## nickel disilicide (Fm-3m, No. 225), free-standing (100) nanofilm (thickness 0.45 nm), 3 atomic planes, both outermost planes Si, [011] transport at 300 K
PBEsol on rescaled r2SCAN geometries results
remark: not checked against measurements
ballistic conductance per unit width at E − E_F = -0.2 eV: 8.52 G₀/nm
ballistic conductance per unit width at E − E_F = -0.1 eV: 8.86 G₀/nm
ballistic conductance per unit width at E − E_F = +0.1 eV: 8.76 G₀/nm
ballistic conductance per unit width at E − E_F = +0.2 eV: 8.70 G₀/nm

## dimolybdenum nitride (I41/amd, No. 141), free-standing (100) nanofilm (thickness 0.64 nm), [001] transport, 3 ML slab, 300 K
RPBE on rescaled r2SCAN geometries results
remark: not checked against measurements
G_ball/W: 4.77 G₀/nm
ballistic conductance per unit cross-sectional area: 0.575 ×10¹⁵ S/m²
ballistic conductance per unit area relative to bulk: 0.665
σ/σ_bulk in the constant relaxation time approximation with τ = τ_bulk: 0.446

## copper dialuminide (I4/mcm, No. 140), free-standing (100) nanofilm (thickness 2.9 nm), 29 atomic planes, both surfaces truncated at the Al plane 1.09 Å above the next Al plane, current in the [010] direction at 300 K
r2SCAN results
remark: not checked against measurements
ballistic conductance per unit width at E − E_F = -0.2 eV: 26.8 G₀/nm
ballistic conductance per unit width at E − E_F = -0.1 eV: 27.1 G₀/nm
ballistic conductance per unit width at E − E_F = +0.1 eV: 26.9 G₀/nm
ballistic conductance per unit width at E − E_F = +0.2 eV: 27.6 G₀/nm

## gold (Fm-3m, No. 225), free-standing (100) nanofilm (thickness 0.41 nm), [001] transport, 2 ML slab, 300 K
r2SCAN results
remark: not checked against measurements
ballistic conductance per unit width at E − E_F = -0.2 eV: 5.24 G₀/nm
ballistic conductance per unit width at E − E_F = -0.1 eV: 5.35 G₀/nm
ballistic conductance per unit width at E − E_F = +0.1 eV: 5.55 G₀/nm
ballistic conductance per unit width at E − E_F = +0.2 eV: 5.65 G₀/nm